Compound  System  Method  Remark  Result
clean Pt(111) surface  HfCl4 adsorbed on a full inhibitor layer of ethanol (bound by EtOH → C2H5O* + ½ H2; 4.2 per nm²), less one molecule per cell,, 1.67 nm² cell  transition-state theory on r2SCAN+rVV10  not checked against measurements; with estimated vibrations  Arrhenius activation energy of molecular desorption at 250 °C 1.80 eV; log10(ν_des / s⁻¹) for desorption of the intact molecule at 250 °C 17.2; lg(k_des/s⁻¹), molecular desorption, T = 150 °C -4.3; lg(k_des/s⁻¹), molecular desorption, T = 250 °C -0.2; lg(k_des/s⁻¹), molecular desorption, T = 350 °C 2.6
clean Ru(0001) surface  RuO4 adsorbed on a full inhibitor layer of iodoethane (bound by EtI → C2H4* + I* + ½ H2; 2.5 per nm²), less one molecule per cell,, 1.57 nm² cell  transition-state theory on rev-vdW-DF2//r2SCAN+rVV10  not checked against measurements; with estimated vibrations  Arrhenius activation energy of molecular desorption at 250 °C 4.05 eV; lg(k_des/s⁻¹), molecular desorption, T = 150 °C -30.6; lg(k_des/s⁻¹), molecular desorption, T = 250 °C -21.3; lg(k_des/s⁻¹), molecular desorption, T = 350 °C -15.1
chlorinated m-HfO2(-111) (2.3 terminal Cl/nm², 6.9 bridging Cl/nm²)  MoOCl4 adsorbed, 1.31 nm² cell  transition-state theory on rev-vdW-DF2//r2SCAN+rVV10  not checked against measurements; includes the strain of a crowded layer  Arrhenius activation energy of molecular desorption at 250 °C 0.41 eV; lg(k_des/s⁻¹), molecular desorption, T = 150 °C 12.0; lg(k_des/s⁻¹), molecular desorption, T = 250 °C 12.9
clean Co(0001) surface  HfCl4 adsorbed on a full inhibitor layer of bis(dimethylamino)dimethylsilane (bound by SiMe2(NMe2)2 → SiC6H17N2* + ½ H2; 0.7 per nm²), 1.47 nm² cell  transition-state theory on rev-vdW-DF2//r2SCAN+rVV10  not checked against measurements; with estimated vibrations  Arrhenius activation energy of molecular desorption at 250 °C 1.97 eV; lg(k_des/s⁻¹), molecular desorption, T = 150 °C -6.0; lg(k_des/s⁻¹), molecular desorption, T = 250 °C -1.5; lg(k_des/s⁻¹), molecular desorption, T = 350 °C 1.5